{"formula": "W₁.₅Fe₀.₅B", "sg": "I4/mcm", "case": "random solid solution", "xc": "DFT (r2SCAN)", "remark": "The cell didn't keep the structure that is given, since the atoms of one kind of site moved 0.16 Å together, so its values are those of a distorted form", "formation energy [eV per atom]": -0.19}
{"formula": "Y₂Ni₃Si₅", "sg": "Ibam", "case": "Ni_Si–Si_Ni double antisite, charge: 0", "xc": "DFT (r2SCAN)", "energy to exchange two nearby atoms [eV]": 1.18}
{"formula": "C9H6DyN3O7", "sg": "P-1", "xc": "r²SCAN+rVV10", "remark": "4f levels left out", "theoretical layer band gap [eV]": 2.50, "theoretical layer least direct gap [eV]": 2.50}
{"formula": "Tb₃Al₂", "sg": "P4₂/mnm", "case": "(100) facet, 2 Al termination above Tb and, on the other side, 2 Tb termination above 2 Al", "xc": "DFT (r2SCAN)", "mean surface energy [J/m²]": 1.17, "mean tensile surface stress averaged over directions [N/m]": 0.8}
{"formula": "ZrO₂", "case": "interstitial H diffusion, tetragonal, +1 charge state", "xc": "DFT (r2SCAN)", "remark": "this method missed its lab check", "migration barrier (in all three dimensions) [eV]": 0.36}
{"formula": "α-FeP₄", "case": "O_P, 4e (0.35, 0.11, 0.15)", "xc": "r²SCAN with HSE06 band edges", "zero phonon line (hole capture at charge 0) [eV]": 1.10, "relaxation energy (hole capture at charge 0) [eV]": 0.11, "mean phonon energy (hole capture at charge 0) [meV]": 40, "lower bound on the Huang Rhys factor (hole capture at charge 0)": 2.6, "classical barrier to nonradiative capture (hole capture at charge 0) [eV]": 2.33, "emission peak if radiative (hole capture at charge 0) [eV]": 1.00}
{"formula": "L21 Cu₂MnAl", "case": "(100) facet, a half-occupied layer of Cu termination above MnAl", "xc": "DFT (r2SCAN)", "outer atoms move out from slab middle (Cu) [Å]": -0.20}
{"formula": "zinc-blende GaAs", "sg": "F-43m", "case": "In on Ga's site next to N on As's site", "xc": "hybrid DFT (HSE06)", "remark": "shallow levels aren't counted", "only stable charge [e]": 0}
{"formula": "InGaZnO4", "case": "neutral O vacancy (on the site with bonds of Ga 1.87, Zn 1.98, Zn 1.98, Ga 2.15 Å), ordered crystalline, charge 0", "xc": "CCSD(T) embedded in RPA+", "remark": "this method missed its lab check", "formation energy (against half a free O2 molecule) [eV]": 4.73}
{"formula": "La2ZnPdO6", "sg": "P21/c", "case": "Pd vacancy, in equilibrium with the phases into which the crystal would decompose", "xc": "r²SCAN with HSE06 band edges", "remark": "further charges may be stable", "formation energy with Fermi level at valence band top (charge +2) [eV]": 3.36, "formation energy with Fermi level at valence band top (charge 0) [eV]": 5.29, "formation energy with Fermi level at valence band top (charge -2) [eV]": 8.14, "formation energy with Fermi level at valence band top (charge -4) [eV]": 10.93}
{"formula": "calcium ferrite-type MgAl₂O₄", "sg": "Pnma", "case": "(100) facet, O termination above Al", "xc": "DFT (r2SCAN)", "theoretical gap at face [eV]": 4.49}
{"formula": "CdZnSe2", "sg": "R3m", "case": "Se on Zn's site", "xc": "DD-RSH-CAM", "transition level above valence band (-1/-2) [eV]": 1.86, "transition level below conduction band (-1/-2) [eV]": 0.39}
{"formula": "Tutton salt Cs₂Cr(SO₄)₂·6H₂O", "case": "(010) facet, O termination above H, from the bulk band edges", "xc": "hybrid DFT (HSE06)", "electron affinity [eV]": 1.13}
{"formula": "Al2Ge2O7", "sg": "P21/c", "case": "(010) surface, ending in 2 O over Al", "xc": "DFT (r2SCAN)", "filled surface states above valence top [eV]": 0.12, "empty surface states below conduction bottom [eV]": 0.22, "tensile surface stress averaged over directions [N/m]": 5.7}
{"formula": "Tl₃BSe₃", "sg": "P2₁/m", "case": "Tlᵢ, at the chemical potential limit most favorable to the defect", "xc": "r²SCAN+rVV10 with HSE06 band edges", "formation energy with Fermi level in mid gap [eV]": 1.42}
{"formula": "4H-SiC", "sg": "P63mc", "case": "Mg on Si's site next to interstitial O", "xc": "hybrid DFT (HSE06)", "remark": "shallow levels aren't counted", "highest stable charge [e]": 1, "lowest stable charge [e]": -2}
{"formula": "ordered Sc₀.₂₅Al₀.₇₅N", "sg": "Cm", "case": "Hᵢ", "xc": "r²SCAN with HSE06 band edges", "transition level above valence band (+1/-1) [eV]": 3.05, "transition level below conduction band (+1/-1) [eV]": 1.97}
{"formula": "BaSnF₆", "sg": "R3̄", "case": "O_F, at the chemical potential limit most favorable to the defect", "xc": "r²SCAN with HSE06 band edges", "formation energy with Fermi level in mid gap [eV]": 1.95}
{"formula": "BaPtSn₃", "sg": "I4mm", "case": "(101) facet, Sn termination above Pt and, on the other side, Ba termination above Sn and Sn", "xc": "DFT (r2SCAN)", "mean surface energy [J/m²]": 0.78, "mean tensile surface stress averaged over directions [N/m]": 0.9}
{"formula": "Gd₀.₅Sc₀.₅AlO₃", "sg": "Pnma", "case": "random solid solution", "xc": "DFT (r2SCAN)", "mean sizes of spin moments in atomic spheres (Gd) [μB]": 6.84}
{"formula": "SrPt₂Ge₂", "sg": "P4/nmm", "case": "(101) facet, a half-occupied layer of Sr termination above PtGe", "xc": "DFT (r2SCAN)", "tensile surface stress averaged over directions [N/m]": 1.2}
{"formula": "Y3Rh2AgIn3", "sg": "P-62m", "case": "(10-10) surface, ending in half a plane of YAgIn over In", "xc": "DFT (r2SCAN)", "surface energy [J/m²]": 1.22}
{"formula": "FeAsS", "sg": "P2₁/c", "case": "N_S", "xc": "r²SCAN with HSE06 band edges", "remark": "further charges may be stable", "unpaired electrons (charge +2)": 3, "unpaired electrons (charge +1)": 2, "unpaired electrons (charge 0)": 1, "unpaired electrons (charge -1)": 0.00}
{"formula": "B2 MgRh", "case": "(111) facet, Mg termination above Rh", "xc": "DFT (r2SCAN)", "work function [eV]": 3.57}